Computed values

At the SevenNet-l3i5 (machine-learned potential) level, In4GeO4 in Cmc21 shows a formation energy of -1.0 eV/atom.

At the rSCAN level, Mg2Pt2Ga in Immm, orthorhombic shows a density of states within about 0.2 eV of the Fermi level of 0.294 states/eV per atom.

According to PET-MAD-S 1.6+D3(BJ) (machine-learned potential), AgCu2PSe4 in I-42m, tetragonal has a bulk modulus of 65 GPa.

At the MS-B86bl level, FeIrNiAl in Pmmm shows a density of states within about 0.2 eV of the Fermi level of 0.586 states/eV per atom, a mean Fermi velocity of 3.571 10⁵ m/s, a spin polarisation near the Fermi level of -43.79 % and a largest spin moment on one atom of 2.858 μB.